| Crystal | Method | Remark | Static dielectric constant |
|---|---|---|---|
| melt-quenched amorphous In14.8Sn14.8Ga7.4O63 | r2SCAN | a learned potential made the glass | 14.6 |
| melt-quenched amorphous La16.7Hf9.9Al8.4Y3O62 | r2SCAN | a learned potential made the glass | 18.3 |